Simulation summary

We ran RPBE on an N dangling bond (backed by two Ga and one Al) near the interface of Si3N4 on the polar faces of Al0.25Ga0.75N (0.8 Å into the Al0.25Ga0.75N from interface 2, the N face, (000-1), of Al0.25Ga0.75N against Si3N4, total charge 0, reaction: N-H + H′2 → N-H′ + HH′) (remark: one path at one site in one model; not checked against measurements) and found that its energy of the initial state relative to the neutral passivated site alone and H2 in the gas is 0.51 eV and its energy of the final state relative to the neutral passivated site alone and H2 in the gas is 0.51 eV.
When an N dangling bond (backed by two Ga and one Al) near the interface of SiO2 on the polar faces of Al0.25Ga0.75N (0.8 Å into the Al0.25Ga0.75N from interface 2, the N face, (000-1), of Al0.25Ga0.75N against SiO2, total charge 0, reaction: N-H + H′2 → N-H′ + HH′) is calculated with HISS (remark: one path at one site in one model; not checked against measurements), the energy of the initial state relative to the neutral passivated site alone and H2 in the gas is 0.00 eV, the energy of the transition state relative to the neutral passivated site alone and H2 in the gas is 2.37 eV and the energy of the final state relative to the neutral passivated site alone and H2 in the gas is 0.00 eV.